Task: estimate the r2SCAN+rVV10 result for a Si atom (in H7NSi3; bonded to 2 H and N, and to Ni of the surface) of reacted trisilylamine (split into H7NSi3 (on Al and Ni) and 2 × H (on Ni)) on bare NiAl(110) (coverage 1.08 per nm²) (remark: other products may be lower).
Answer: shortest Si-H bond distance 1.49 angstrom, maximum bond distance r_max(Si–H) 1.50 angstrom, r(Si-N) 1.82 angstrom, interatomic distance of the Si-Ni bond (adsorbate to substrate) 2.29 angstrom and height above the topmost non-hydrogen atom of the adsorbate-free surface 2.1 angstrom

Q: What does r2SCAN+rVV10 give for a Si atom (in SiH3; bonded to 3 H, and to 3 Co of the surface) of reacted SiH4 (split into SiH3 (on Co) and H (on Co)) on bare Co(0001) slab (coverage 1.19 per nm²) (remark: other products may be lower)?
A: The shortest Si-H bond distance is 1.48 angstrom, the maximum bond distance r_max(Si–H) is 1.69 angstrom, the interatomic distance of the Si-Co bond (adsorbate to substrate) is 2.25 angstrom and the height above the topmost non-hydrogen atom of the adsorbate-free surface is 1.8 angstrom.

Task: estimate the r2SCAN+rVV10 result for a Si atom (in SiH2; bonded to 2 H, and to Co and 2 Si of the surface) of reacted SiH2I2 (split into SiH2 (on Co and Si) and 2 × I (on Co and Si)) on clean Si-Co-Si trilayer-terminated CoSi2(111) (coverage 0.91 per nm²) (remark: other products may be lower).
Answer: shortest Si-H bond distance 1.48 angstrom, maximum bond distance r_max(Si–H) 1.49 angstrom, interatomic distance of the Si-Co bond (adsorbate to substrate) 2.25 angstrom, shortest bond length Si-Si (to the surface) 2.52 Å, longest bond length Si-Si (to the surface) 2.53 Å and height above the topmost non-hydrogen atom of the adsorbate-free surface 1.6 angstrom

Task: estimate the r2SCAN+rVV10 result for a Si atom (in H3OSi; bonded to 2 H and O, and to O of the surface) of the adsorbed product of the step O-SiH3* + H2O → O-SiH2(OH)* + H2 (earlier: SiH3(NiPr2) binds at O-H and loses NiPr2 as HNiPr2) on amorphous InGaZnO4 with a surface OH density of 6.9 nm⁻² (coverage 0.86 per nm²) (remark: one small patch, and a learned potential made the glass; the surface is metastable, as it has a lower form; the product may have lower forms).
Answer: shortest Si-H bond distance 1.49 angstrom, maximum bond distance r_max(Si–H) 1.50 angstrom, r(Si-O) 1.63 angstrom, interatomic distance of the Si-O bond (adsorbate to substrate) 1.62 angstrom and height above the topmost non-hydrogen atom of the adsorbate-free surface -0.2 angstrom

Task: estimate the r2SCAN+rVV10 result for a Si atom (in SiH2; bonded to 2 H, and to 3 W of the surface) of the adsorbed product of the step SiH4 → SiH3* + H* on bare W(110) slab (coverage 0.88 per nm²) (remark: the product may have lower forms).
Answer: shortest Si-H bond distance 1.48 angstrom, maximum bond distance r_max(Si–H) 1.70 angstrom, minimum adsorbate–substrate bond length d(Si–W) 2.49 angstrom, maximum Si–W bond distance to the substrate 2.57 angstrom and height above the topmost non-hydrogen atom of the adsorbate-free surface 1.9 angstrom

Task: estimate the r2SCAN+rVV10 result for a Si atom (bonded to 3 H and N) of intact adsorbed SiH3(NiPr2) on surface of dried amorphous SiO2, with exposed Si atoms under strain and 1.4 free OH per square nanometre (coverage 0.69 per nm²) (remark: one small patch, and a learned potential made the glass; the surface is metastable, as it has a lower form; at best metastable, as a reacted form is lower).
Answer: shortest Si-H bond distance 1.47 angstrom, maximum bond distance r_max(Si–H) 1.48 angstrom, r(Si-N) 1.84 angstrom and height above the topmost non-hydrogen atom of the adsorbate-free surface 1.5 angstrom

Q: What does r2SCAN+rVV10 give for a Si atom (bonded to 3 H, and to 3 Cu of the surface) of intact adsorbed SiH3 on bare Cu(111) slab (coverage 1.14 per nm²)?
A: The shortest Si-H bond distance is 1.49 angstrom, the maximum bond distance r_max(Si–H) is 1.58 angstrom, the minimum adsorbate–substrate bond length d(Si–Cu) is 2.39 angstrom, the maximum Si–Cu bond distance to the substrate is 2.44 angstrom and the height above the topmost non-hydrogen atom of the adsorbate-free surface is 2.0 angstrom.

Task: estimate the r2SCAN+rVV10 result for a Si atom (bonded to 3 H and N, and to N of the surface) of intact adsorbed SiH3(NiPr2) on clean TiN(100) (coverage 0.86 per nm²).
Answer: shortest Si-H bond distance 1.54 angstrom, maximum bond distance r_max(Si–H) 1.63 angstrom, r(Si-N) 1.77 angstrom, interatomic distance of the Si-N bond (adsorbate to substrate) 1.76 angstrom and height above the topmost non-hydrogen atom of the adsorbate-free surface 1.7 angstrom

Task: estimate the r2SCAN+rVV10 result for a Si atom (in SiH2; bonded to 2 H, and to O and Al of the surface) of reacted SiH2 (turned into H3OSi (with OH from the slab, on Al)) on amorphous Al2O3 with a surface OH density of 7.2 nm⁻² (coverage 0.90 per nm²) (remark: one small patch, and a learned potential made the glass; the surface is metastable, as it has a lower form; other products may be lower).
Answer: shortest Si-H bond distance 1.49 angstrom, maximum bond distance r_max(Si–H) 1.51 angstrom, interatomic distance of the Si-O bond (adsorbate to substrate) 1.70 angstrom, interatomic distance of the Si-Al bond (adsorbate to substrate) 2.46 angstrom and height above the topmost non-hydrogen atom of the adsorbate-free surface 0.0 angstrom